Computed values

Formula, Symmetry, Case, Functional, Remark, Result
rhombohedral AlCl3, "R-3, No. 148", "neutral Li_{i} center, 32-atom cell", LDA, doubtful, net magnetic moment of the simulation cell (spin only) 0.003 μB; largest local magnetic moment (spin contribution) 0.000 μB
scheelite-type YVO4, "I4_1/a, No. 88", "Ti_{V} center, 1 in 4", PBEsol+U, -, net magnetic moment of the simulation cell (spin only) 1 μB; largest local magnetic moment (spin contribution) 0.173 μB
FeSi-type RuSi, P213, "Fe substituting for Si, 1 in 16", PBEsol+U, -, net magnetic moment of the simulation cell (spin only) 4.015 μB; largest local magnetic moment (spin contribution) 3.511 μB
tetragonal Y2In3Al3N8, "P-4, No. 81", "neutral V_{Y} center (site 2 of 2), 32-atom cell", LDA, -, net magnetic moment of the simulation cell (spin only) 3 μB; largest local magnetic moment (spin contribution) 0.647 μB
trigonal RbPbSbCl6, "P312, No. 149", "neutral H_{i} center, 27-atom cell", r2SCAN, -, net magnetic moment of the simulation cell (spin only) 1 μB; largest local magnetic moment (spin contribution) 0.314 μB
tetragonal CsRbNa2S2, "P4mm, No. 99", "Pb_{Na} center, 1 in 8", r²SCAN+rVV10, -, net magnetic moment of the simulation cell (spin only) 1 μB; largest local magnetic moment (spin contribution) 0.249 μB
MnAuSe4, P2/m, "Br substituting for Se (next to 2 Au and 1 Mn), 6.25% Br", HSE06, -, net magnetic moment of the simulation cell (spin only) 13.82 μB; largest local magnetic moment (spin contribution) 3.939 μB
monoclinic Mg3Cd4S6Se, "Cm, No. 8", "Bi_{S} center (site 2 of 6), 1 in 12", PBEsol, doubtful: it relaxed to a cell whose proportions differ from the given one's by over 8%, net magnetic moment of the simulation cell (spin only) 0.333 μB; largest local magnetic moment (spin contribution) 0.097 μB
monoclinic SrBi2O4, "C2/m, No. 12", "Pd_{Bi} center (site 2 of 2), 25% Pd", rVV10, "doubtful: the moment doesn't fit the electron count, so bands are partly filled on this k-mesh", net magnetic moment of the simulation cell (spin only) 0.800 μB; largest local magnetic moment (spin contribution) 0.283 μB
BaHBr2, P2/m, "neutral Ba vacancy (16-fold site), 32-atom cell", PBEsol, "doubtful: the moment doesn't fit the electron count, so bands are partly filled on this k-mesh", net magnetic moment of the simulation cell (spin only) 0.876 μB; largest local magnetic moment (spin contribution) 0.089 μB
Sn5Ge3Si4, P3m1, "N substituting for Ge (site 1 of 3), 1 in 9", HSE06, doubtful, net magnetic moment of the simulation cell (spin only) 0.500 μB; largest local magnetic moment (spin contribution) 0.035 μB
Sr3AlO4H, I4/mcm, "neutral Al vacancy, 36-atom cell", PBEsol+SOC, -, net magnetic moment of the simulation cell (spin only) 2.998 μB; largest local magnetic moment (spin contribution) 0.553 μB; maximum on-site orbital magnetic moment (absolute value) 0.004 μB
La3Mn2Sb3O14, R-3m, "Ge substituting for Sb, 1 in 6", PBEsol, -, net magnetic moment of the simulation cell (spin only) 18.96 μB; largest local magnetic moment (spin contribution) 4.084 μB
monoclinic SnGe4O9, "C2, No. 5", "neutral Cu_{i} center, 28-atom cell", vdW-DF2, "doubtful: the moment doesn't fit the electron count, so bands are partly filled on this k-mesh", net magnetic moment of the simulation cell (spin only) 0.882 μB; largest local magnetic moment (spin contribution) 0.208 μB
hexagonal BaCa3Se4, "P6_3/mmc, No. 194", "neutral Ca_{i} center, 48-atom cell", PBEsol, doubtful, net magnetic moment of the simulation cell (spin only) 0.445 μB; largest local magnetic moment (spin contribution) 0.030 μB
rhombohedral CoMn2TiO6, "R3, No. 146", "Cd_{Mn} center (site 1 of 2), 1 in 8", r2SCAN, -, net magnetic moment of the simulation cell (spin only) 19 μB; largest local magnetic moment (spin contribution) 4.347 μB
antifluorite Li6CoO4, -, "N_{O} center, 1 in 16", AM05+U, -, net magnetic moment of the simulation cell (spin only) 13 μB; largest local magnetic moment (spin contribution) 2.827 μB
tetragonal Sn2TiO4, "P4_2/mbc, No. 135", "Ni_{Sn} center, 1 in 8", r2SCAN, -, net magnetic moment of the simulation cell (spin only) 2 μB; largest local magnetic moment (spin contribution) 1.576 μB
monoclinic ScVO4, "C2/c, No. 15", "In_{V} center, 1 in 4", LDA+U, -, net magnetic moment of the simulation cell (spin only) 1.999 μB; largest local magnetic moment (spin contribution) 0.495 μB
tetragonal Cu2ZnSnS4, "I-42m, No. 121", "Mn_{Cu} center, 12.5% Mn", AK13, "doubtful: the moment doesn't fit the electron count, so bands are partly filled on this k-mesh", net magnetic moment of the simulation cell (spin only) 4.52 μB; largest local magnetic moment (spin contribution) 4.395 μB
Ba2ThCu2S5, C2/m, "neutral S-on-Cu antisite, 30-atom cell", r²SCAN+D3(BJ), -, net magnetic moment of the simulation cell (spin only) 1 μB; largest local magnetic moment (spin contribution) 0.171 μB
trigonal In3GaSe2S2, "P3m1, No. 156", "Zn_{In} center (site 4 of 6), 1 in 18", rVV10, "doubtful: the moment doesn't fit the electron count, so bands are partly filled on this k-mesh", net magnetic moment of the simulation cell (spin only) 0.556 μB; largest local magnetic moment (spin contribution) 0.045 μB
monoclinic CoC14N2H18O5, "Pm, No. 6", "F_{O} center (site 1 of 5), 1 in 5", PBEsol+SOC, -, net magnetic moment of the simulation cell (spin only) 1.998 μB; largest local magnetic moment (spin contribution) 2.287 μB; maximum on-site orbital magnetic moment (absolute value) 0.247 μB
cubic Tl2PtCl6, "Fm-3m, No. 225", "Fe_{Pt} center, 1 in 4", PBEsol, -, net magnetic moment of the simulation cell (spin only) 2 μB; largest local magnetic moment (spin contribution) 1.694 μB
rhombohedral K2SrCr2O8, "R-3m, No. 166", "neutral V_{O} center (2-fold site), 52-atom cell", GAM, -, net magnetic moment of the simulation cell (spin only) 2 μB; largest local magnetic moment (spin contribution) 1.831 μB
CaTaNO2, I4/mcm, "Mo substituting for Ta, 1 in 8", PBEsol, doubtful: the cell isn't fully relaxed, net magnetic moment of the simulation cell (spin only) 0.492 μB; largest local magnetic moment (spin contribution) 0.281 μB
tetragonal HgCoC4N4Se4, "I-4, No. 82", "B_{C} center, 12.5% B", Hartree-Fock, -, net magnetic moment of the simulation cell (spin only) 7 μB; largest local magnetic moment (spin contribution) 3.540 μB
Mg2CdO3, Cc, "neutral Mg vacancy (site 2 of 2), 36-atom cell", LDA, -, net magnetic moment of the simulation cell (spin only) 2 μB; largest local magnetic moment (spin contribution) 0.431 μB
Cu2NiSnO4, P2/m, "Co substituting for Cu (site 2 of 2), 12.5% Co", r2SCAN, -, net magnetic moment of the simulation cell (spin only) 10 μB; largest local magnetic moment (spin contribution) 1.912 μB
triclinic MnCl2Br2, "P-1, No. 2", "Re_{Mn} center, 1 in 6", LDA, -, net magnetic moment of the simulation cell (spin only) 18 μB; largest local magnetic moment (spin contribution) 2.921 μB
AgNCO, P21/m, "Br substituting for O, 1 in 8", LDA, "doubtful: the moment doesn't fit the electron count, so bands are partly filled on this k-mesh", net magnetic moment of the simulation cell (spin only) 0.807 μB; largest local magnetic moment (spin contribution) 0.191 μB
tetragonal BaCu2O2, "I4_1/amd, No. 141", "Cd_{Cu} center, 1 in 12", r2SCAN, -, net magnetic moment of the simulation cell (spin only) 1 μB; largest local magnetic moment (spin contribution) 0.125 μB